Computed values

At the rVV10 level, CoTeBr (No. 160) shows a bulk modulus of 36 GPa.
According to GGA-PBEsol, Ru₂CuAl₃ (No. 129) has a bulk modulus of 188 GPa.
At the PET-OMat-S (machine-learned potential) level, Zr4GaPN2 (P-6m2) shows a bulk modulus of 144 GPa.
At the GGA-PBEsol level, CoNi₂B (No. 63) shows a bulk modulus of 248 GPa.
At the GGA-PBEsol level, Ag3TeSe4 (Pmn21) shows a bulk modulus of 48 GPa.
At the PET-MAD-S 1.6 (machine-learned potential) level, Cd₆ZnHg₃Se₂Te₈ (No. 6) shows a bulk modulus of 41 GPa.
At the r²SCAN level, ordered CaAs₁.₇₅P₀.₂₅ (No. 8) shows a bulk modulus of 51 GPa.
According to MACE-MPA-0 (machine-learned potential), La₂Rh₃Ge (No. 194) has a bulk modulus of 118 GPa.
At the GGA-PBEsol level, ScTiO (No. 129) shows a bulk modulus of 158 GPa.
According to GGA-PBEsol, Ba6Zn2HgIn3 (Immm) has a bulk modulus of 26 GPa.
According to Stillinger-Weber (force field), Zn₆S₅Te (No. 5) has a bulk modulus of 79 GPa.
According to MACE-MPA-0 (machine-learned potential), TiNi₆Ge₆ (No. 191) has a bulk modulus of 159 GPa.
According to PET-OMat-S (machine-learned potential), Ru₃Co₂RhAl₆ (No. 65) has a bulk modulus of 184 GPa.
At the PET-MAD-S 1.6+D3(BJ) (machine-learned potential) level, In2AlGa3N6 (Pm) shows a bulk modulus of 176 GPa.
At the PET-OMat-S+D3(BJ) (machine-learned potential) level, BiSbSSeTe (No. 6) shows a bulk modulus of 33 GPa.
At the GGA-PBEsol level, Ta₃V₂C₅ (No. 12) shows a bulk modulus of 314 GPa.
At the PET-OMAD-S (machine-learned potential) level, Cs₂SnBr₄I₂ (No. 139) shows a bulk modulus of 11 GPa.
According to GGA-PBEsol, MnCo₃Al₄ (No. 123) has a bulk modulus of 179 GPa.
According to HISS, Mg₃Lu₂ScN₃O₃ (No. 12) has a bulk modulus of 184 GPa.
According to MACE-MPA-0 (machine-learned potential), Ti2Ru3Ga (P-3m1) has a bulk modulus of 231 GPa.
According to r²SCAN, NbMoC₂ (No. 189) has a bulk modulus of 317 GPa.
According to GGA-PBEsol, Zr₂Co₂Au (No. 127) has a bulk modulus of 171 GPa.
According to PET-OMat-S (machine-learned potential), CuInSbS4 (Imma) has a bulk modulus of 67 GPa.
According to PET-MAD-S 1.6+D3(BJ) (machine-learned potential), B₂TeSeS₂ (No. 2) has a bulk modulus of 12 GPa.
At the GGA-PBEsol level, Au₂AgZn₄ (No. 166) shows a bulk modulus of 112 GPa.
At the MACE-MPA-0 (machine-learned potential) level, Ta₃MoN₄ (No. 10) shows a bulk modulus of 398 GPa.
At the SevenNet-0 (machine-learned potential) level, Hf3Fe (Cmcm) shows a bulk modulus of 96 GPa.
According to MACE-MPA-0 (machine-learned potential), RuIr₂Co (No. 123) has a bulk modulus of 322 GPa.
At the GGA-PBEsol level, Zr2VMnGe2 (P-4m2) (remark: doubtful) shows a bulk modulus of 149 GPa.
According to r²SCAN, AgAlSTe (No. 9) has a bulk modulus of 56 GPa.
According to rVV10, TaSn₃S₄Se₄ (No. 6) has a bulk modulus of 34 GPa.
At the SevenNet-l3i5 (machine-learned potential) level, In₂BSb₃ (No. 119) shows a bulk modulus of 46 GPa.